formula & space group & system & method & remark & result \\
\hline
amorphous Ga-Zn-O with Ga:Zn = 5:1 & - & O atom (bonded to 3 Ga; 2.68 Å from the defect) at interstitial H (charge +1; as a hydroxyl; nearest metals Ga at 2.4 Å, Zn at 2.5 Å, Zn at 2.5 Å, Ga at 2.6 Å and Ga at 2.8 Å) & HSE06 on r²SCAN geometries & such values missed their lab check; a learned potential made the glass & ¹⁷O NMR quadrupolar coupling parameter C_Q 5.91 MHz \\
a shorted capacitor of polar (Pca21) Hf0.5Zr0.5O2 (111) between Pt(111) electrodes & - & 6 cation planes thick, ordered alloy, fcc Pt strained to fit the film, abrupt single-domain model, polarization counted from cubic fluorite, with Nb in place of all the outermost cations and 1/2 O added for each outermost cation at its top interface, polarized toward the top interface & PBEsol on r²SCAN+rVV10 geometries & not checked against measurements; an electrode reconstructed; rough, as the potential in the film isn't linear; the film became distorted at an interface & out-of-plane internal field E$_{int}$ in the film (positive if parallel to the polarization) -3.2 MV/cm \\
beta-gallia & No. 12 & Pd at the Ga position ($\mathrm{Pd_{Ga}}$), charge 0, spin 1/2, on the Ga site with 6 O at a mean 2.00 Å, about C1 symmetry, nucleus: Ga with 6 O at 1.89 to 2.10 Å, 3.08 Å from the atom with the most spin & HSE06 & the isotropic part lacks core polarization & ⁶⁹Ga principal hyperfine coupling constant (smallest in magnitude) -22.1 MHz; gallium-69 hyperfine parameter along the principal axis of second-strongest coupling -23.4 MHz; principal value of A(⁶⁹Ga) with the greatest magnitude -24.3 MHz \\
iron cluster (n = 4) on a bare MgO(100) substrate & - & not reacted with the substrate & r²SCAN+rVV10 & this method missed its lab check; a larger cell may hold a lower, longer shape & E(heaped or upright) − E(flat-lying) 0.01 eV \\
RhAl/Ga$_{0.67}$Sc$_{0.33}$N/RhAl stack in short circuit ((0001)-oriented wurtzite film, Rh-terminated (001) electrodes) & - & thickness 8 cation layers, zigzag-chain ordering of the minority cation, RhAl in the CsCl structure strained to the film's in-plane lattice, single domain, abrupt interfaces & PBEsol on r²SCAN+rVV10 geometries & not checked against measurements & out-of-plane internal field E$_{int}$ in the film (positive if parallel to the polarization) -2.5 MV/cm \\
freestanding (001)-oriented monoclinic ZrO$_2$ (P21/c) thin film with a thickness of 6 cation layers & - & 2×1 surface cell, unpassivated surfaces, 2 Dy_Zr and 1 V_O per 54 Å² supercell, dopants in the first (outermost) cation layer & r²SCAN+rVV10 & not checked against measurements & site-averaged dysprosium effective coordination number 4.65; average nearest-neighbor bond length of Dy 2.213 Å; average atoms-in-molecules (AIM) charge on dysprosium 2.08 e; nearest-neighbor Dy–Dy distance 4.14 Å; minimum distance r$_{min}$ from Dy to the O vacancy site 2.38 Å; bond-vector change averaged over bonds far from the dopants 0.05 Å \\
Ge vacancy with added H near the interface of pseudomorphic Si0.5Ge0.5 on Si(001) & - & distance from interface 1 into the Si$_{0.5}$Ge$_{0.5}$: 3.5 Å & r²SCAN & one site in one model; a nearby site is lower; a lower state of another sort isn't counted; not checked against measurements & H binding energy (positive if bound) relative to interstitial H 8.1 Å into Si$_{0.5}$Ge$_{0.5}$, Fermi level at the Si$_{0.5}$Ge$_{0.5}$ VBM 2.03 eV \\
(Mg, Zr)-codoped w-GaN with Mg on 16.7% and Zr on 16.7% of cation sites & - & (0001) film, -2% biaxial strain, one Ga$_{32}$Mg$_8$Zr$_8$N$_{48}$ SQS, lowest-barrier unconstrained switching path found, 48 f.u. & r²SCAN+rVV10 & - & volume per cation at the transition state 24.20 Å3; c/a (TS) 1.672; calculated band gap (at the transition state) 2.1 eV \\
c-boron nitride & - & Co at the B position ($\mathrm{Co_{B}}$), charge +1, spin 1/2, about Cs symmetry, nucleus: B with 4 N at 1.55 to 1.56 Å, 2.64 Å from the atom with the most spin, mean of 2 alike & HSE06 & in a test radical the isotropic part was over 25% off the all-electron value & smallest-magnitude principal value of the ¹¹B hyperfine tensor 4.73 MHz; principal ¹¹B hyperfine coupling constant with the second-largest absolute value 4.93 MHz; ¹¹B principal hyperfine component A$_{zz}$ (largest in magnitude) 8.82 MHz; core polarisation term of the ¹¹B isotropic HFCC -0.53 MHz \\
the reaction Rh(cyclo[CCHCHCHCH])(cod)* → Rh(cod)* + cyclo[CCHCHCHCH]* on Rh(100) & - & cod: 1,5-cyclooctadiene & harmonic transition-state theory on RPBE//rev-vdW-DF2 & - & log10 k$_b$ (s⁻¹ per site, unit coverages) at 300 °C 10.2 \\
a free-standing (011) film of 5 cation layers cut from polar orthorhombic (Pmn21) HfO2 & - & indexed on a 3.4 × 5.1 × 3.8 Å cell, with 1 HF taken up on each face per 43 Å² cell, faces named by its polarization as cut & one-shot HSE06 on r²SCAN+rVV10 orbitals and geometries & not checked against measurements; the film left that phase as it relaxed, and what it became depends on the search; rough, as the bare film leaves this phase & E$_{ads}$ per HF on the clean slab (negative if exothermic) -2.025 eV \\
gas-phase oxidative addition Rh(EtCp)(CO) + HI → RhH(EtCp)I(CO) & - & - & PW6B95-D3(BJ)//ωB97X-D3(BJ) & the same calculation in ωB97M-V missed its lab check on transition metals' reaction enthalpies & heat of reaction ΔH at 298 K -211.5 kJ mol⁻¹ \\
OH-terminated α-cristobalite SiO$_2$(101) with 4.9 single Si-OH groups per nm² & - & band of the bend of CH bonded to two C and Ru (mixed with the C-C stretch of CH bonded to two C and Ru; the highest in wavenumber of 5 such; 2 modes per cell) at the reacting site before the step O-Ru(C5H5)* + HCOOH → O-Ru(O2CH)* + CpH (earlier: RuCp2 binds at O-H and loses Cp as CpH), computational cell 1.6 nm² in area & rev-vdW-DF2 & not checked against measurements & IR intensity per cell from the dynamic dipole normal to the surface 0.6 km/mol \\
the gas-phase reaction MoCp2 + C6H5OH → MoH(OC6H5)Cp2 & - & second reactant: a molecular model of a phenolic hydroxyl; surface modeled: an oxidised carbon mask, or a resist & PBE0-D3(BJ)//ωB97X-D3(BJ) & not checked against measurements & heat of reaction ΔH at 298 K -103.2 kJ mol⁻¹ \\
substitutional palladium impurity on a host site 3.9 Å below the stepped (10$\bar{1}$5) face of ruthenium & - & - & RPBE on rescaled rev-vdW-DF2 geometries & the same calculation in rev-vdW-DF2 missed its lab check on pure metals & energy to replace one ruthenium atom with palladium using the elemental solids as reservoirs 0.51 eV \\
bilayer of MoSiGeN4 (N-Ge-N-Mo-N-Si-N from the bottom) on MoSi2N4 sliding from AbBcBbA BaAcAaB to AbBcBbA CbBaBbC stacking & - & site letters run upward, cations lowercase and anions uppercase, layers constrained to equal in-plane lattice constants & LDA & not checked against measurements & peak interlayer shear stress (out of AbBcBbA BaAcAaB stacking) 1116 MPa \\
N_O near the SiO$_2$/Al$_{0.25}$Ga$_{0.75}$N heterointerface on the polar faces & - & 1.3 Å into amorphous SiO$_2$ from interface 1 (metal-polar Al$_{0.25}$Ga$_{0.75}$N(0001)/SiO$_2$), site bonded to 1 Ga and 2 Si & TASK & one site in one model; the same calculation in HSE06 missed its lab check & effective U for charge state 0 1.79 eV \\
ferroelectric LN & No. 161 & K at the Nb position ($\mathrm{K_{Nb}}$), under the most favourable growth conditions for the dopant, Δμ_K = -2.87 eV and Δμ_Nb = -7.72 eV relative to the elemental phases & r²SCAN with HSE06 band edges & not converged with the cell's size; not checked against measurements & ΔE$_f$(q = -2) with the Fermi energy at the VBM 10.99 eV; ΔE$_f$(q = -3) with the Fermi energy at the VBM 13.43 eV; ΔE$_f$(q = -4) with the Fermi energy at the VBM 15.37 eV; defect formation energy at mid-gap 5.31 eV \\
baddeleyite (zirconium oxide) & - & Ta–Y complex ($\mathrm{Ta_{Zr}}$–$\mathrm{Y_{Zr}}$), charge -1, spin 1/2, about C1 symmetry, nucleus: Zr with 7 O at 2.05 to 2.28 Å, 3.43 Å from the atom with the most spin & r²SCAN on HSE06 geometries & not checked against measurements & ⁹¹Zr nuclear quadrupole coupling constant (NQCC) -23.0 MHz \\
iPrOH adsorbed on Si(111), with one Cl on each top Si atom & - & adsorbed without dissociation, 0.87/nm² & RPBE-D3//r²SCAN+rVV10 & not checked against measurements & adsorption energy (negative if bound) -0.24 eV \\
the reaction Zn(C2H5)Cl* → ZnCl* + C2H5* on Ir(111) & - & - & harmonic transition-state theory on RPBE//rev-vdW-DF2 & a bond is so stretched that an adsorbate may be little more than its pieces & decadic logarithm of the forward rate coefficient in s⁻¹ at 200 °C 4.4; decadic logarithm of the forward rate coefficient in s⁻¹ at 300 °C 5.6; decadic logarithm of the forward rate coefficient in s⁻¹ at 400 °C 6.4 \\
amorphous Ga-Zn oxide (Ga:Zn = 1:1) & - & Zn atom (neighbours O at 1.86, 1.90, 1.99 and 2.21 Å; nearest metal Zn at 2.68 Å; 2.4 Å from the defect) at interstitial H (charge +1; as a hydroxyl; nearest metals Zn at 2.4 Å, Zn at 2.4 Å, Zn at 2.4 Å, Zn at 2.7 Å and Ga at 2.7 Å) & LAK ΔSCF on r²SCAN geometries & not checked against measurements; a learned potential made the glass; without the cell's charged background, about 0.2 eV higher per unit of positive charge & E$_B$(Zn 2p) − ⟨E$_B$(Zn 2p, defect-free film)⟩ 0.21 eV \\
otherwise clean InP(110) & - & reaction AsH3(g) + CH3* → AsH2* + CH4(g) (exchange with a surface group; the molecule's H atom bonds to the surface group's C atom, and the rest of the molecule stays on the surface) at a surface In atom, a neighbouring P bears H, 1.47 nm² cell & transition-state theory on rev-vdW-DF2//r²SCAN+rVV10 & not checked against measurements & log10 of the gas-surface reaction rate in s⁻¹ per free site at a reactant gas pressure of 1 Torr and 400 °C -0.8; log10 of the gas-surface reaction rate in s⁻¹ per free site at a reactant gas pressure of 1 Torr and 550 °C -0.3; log10 of the gas-surface reaction rate in s⁻¹ per free site at a reactant gas pressure of 1 Torr and 700 °C 0.1; log10[k(400 °C)/s⁻¹], starting from the adsorbed state 5.6; log10[k(550 °C)/s⁻¹], starting from the adsorbed state 6.7; log10[k(700 °C)/s⁻¹], starting from the adsorbed state 7.5 \\
bcc W Σ5 (310)[001] symmetrical tilt grain boundary containing O & - & interstitial, 6.3 solute atoms/nm² & r²SCAN & the solute changed the boundary's structure & smallest distance between an oxygen atom and any tungsten atom 2.01 Å; Q$_{Bader}$ of solute O -1.28 e; change in grain boundary normal expansion with respect to the clean boundary 0.28 Å \\